With r2SCAN+rVV10 on rev-vdW-DF2 geometries, we obtain for an ordered monolayer of the phosphonic acid C6H7O3P (R-PO(OH)2 → RPO3H* + ½ H2, R = phenyl) on bare Ta(110) (4.35 molecules per nm², 2 per cell) (remark: this kind of calculation missed its lab check; such changes were mostly too negative; a ring has leant over, and binds through its carbons; a proton has passed between the heads, so the equation gives their average form) a work function difference (coated minus uncoated) of -1.37 eV. Calculations on an ordered monolayer of the carboxylic acid C3H6O2 (R-COOH → RCOO* + ½ H2, R = ethyl) on clean Pt(111) (3.75 molecules per square nanometre, with 1 in the computational cell) with rev-vdW-DF2 (remark: this kind of calculation missed its lab check; such changes were mostly too negative) yield a work function difference (coated minus uncoated) of -1.92 eV. With rev-vdW-DF2, we obtain for an ordered monolayer of the thiol C6HF5S (R-SH → RS* + ½ H2, R = pentafluorophenyl) on clean Ir(111) (3.14 molecules per square nanometre, with 2 in the computational cell) (remark: this kind of calculation missed its lab check; such changes were mostly too negative; a ring has leant over, and binds through its carbons) a work function difference (coated minus uncoated) of -0.41 eV. Calculations on an ordered monolayer of the phosphonic acid C11H26NO3P (R-PO(OH)2 → RPO3H* + ½ H2, R = 11-aminoundecyl) on bare TiN(100) (4.48 molecules per nm², 2 per cell) with rev-vdW-DF2 (remark: this kind of calculation missed its lab check; such changes were mostly too negative) yield a work function difference (coated minus uncoated) of 0.27 eV. Calculations on an ordered monolayer of the carboxylic acid C13H23F3O2 (R-COOH → RCOO* + ½ H2, R = 12,12,12-trifluorododecyl) on clean RuAl(110) surface (3.19 molecules per square nanometre, with 2 in the computational cell) with BEEF-vdW on rev-vdW-DF2 geometries (remark: this kind of calculation missed its lab check; r2SCAN+rVV10's magnetism here may be an artefact; such changes were mostly too negative) yield a work function difference (coated minus uncoated) of -0.33 eV. With optB88-vdW on rev-vdW-DF2 geometries, we obtain for an ordered monolayer of the alkyne C14H26 (R-C≡CH → RCC* + ½ H2, R = dodecyl) on clean Al(111) (4.15 molecules per square nanometre, with 2 in the computational cell) (remark: this kind of calculation missed its lab check; such changes were mostly too negative; noisy by about 0.05 eV; a thicker slab binds a little more weakly) a work function difference (coated minus uncoated) of -1.34 eV. Calculations on an ordered monolayer of the phosphonic acid C12H24F3O3P (R-PO(OH)2 → RPO3H* + ½ H2, R = 12,12,12-trifluorododecyl) on clean Cu(100) (3.16 molecules per square nanometre, with 1 in the computational cell) with r2SCAN+rVV10 on rev-vdW-DF2 geometries (remark: this kind of calculation missed its lab check; such changes were mostly too negative) yield a work function difference (coated minus uncoated) of -0.55 eV. With optB88-vdW on rev-vdW-DF2 geometries, we obtain for an ordered monolayer of the phosphonic acid C6H2F5O3P (R-PO(OH)2 → RPO3H* + ½ H2, R = pentafluorophenyl) on bare NiAl(110) (2.89 molecules per nm², 1 per cell) (remark: this kind of calculation missed its lab check; such changes were mostly too negative; noisy by about 0.05 eV) a work function difference (coated minus uncoated) of -0.38 eV. With rev-vdW-DF2, we obtain for an ordered monolayer of the sulfonic acid C4H10O3S (R-SO3H → RSO3* + ½ H2, R = butyl) on clean Au(111) (3.43 molecules per square nanometre, with 1 in the computational cell) (remark: this kind of calculation missed its lab check; such changes were mostly too negative; without the herringbone reconstruction) a work function difference (coated minus uncoated) of 0.75 eV. With r2SCAN+rVV10 on rev-vdW-DF2 geometries, we obtain for an ordered monolayer of the sulfonic acid C10H5F17O3S (R-SO3H → RSO3* + H*, R = 1H,1H,2H,2H-perfluorodecyl, H* on a surface anion) on clean AlN(10-10) surface (3.24 molecules per square nanometre, with 1 in the computational cell) (remark: this kind of calculation missed its lab check; such changes were mostly too negative) a vacuum level shift ΔE_vac on coating, excluding band bending of 0.09 eV. With rev-vdW-DF2, we obtain for an ordered monolayer of the phosphonic acid C8H19O3P (R-PO(OH)2 → RPO3H* + H*, R = octyl, H* on a surface anion) on bare tetragonal SrTiO3(001), SrO-ended (3.3 molecules per nm², 1 per cell) (remark: this kind of calculation missed its lab check; such changes were mostly too negative) a vacuum level shift ΔE_vac on coating, excluding band bending of 1.91 eV. Calculations on an ordered monolayer of the phosphonic acid C7H9O3P (R-PO(OH)2 → RPO3H* + H*, R = benzyl, H* on a surface anion) on bare α-Al2O3(0001) (3.41 molecules per nm², 2 per cell) with optB88-vdW on rev-vdW-DF2 geometries (remark: this kind of calculation missed its lab check; such changes were mostly too negative; protons moved, so the layer isn't quite the equation's product; includes a rearrangement of the surface) yield a vacuum level shift ΔE_vac on coating, excluding band bending of -0.25 eV.